Computed values

O vacancy near the interface of SiO₂ on Si₀.₇₅Ge₀.₂₅(001) strained to Si, distance to interface 2 = 2.1 Å, in a-SiO₂, Si coordination number 2 by HISS (remark: one site in one model; one charge is only metastable; the same calculation in HSE06 missed its lab check) => Fermi level position above the Si₀.₇₅Ge₀.₂₅ VBM where the stable charge state changes between +2 and +1 -0.51 eV, Fermi level position above the Si₀.₇₅Ge₀.₂₅ VBM where the stable charge state changes between +2 and 0 -1.27 eV, Fermi level position above the Si₀.₇₅Ge₀.₂₅ VBM where the stable charge state changes between +1 and 0 -2.03 eV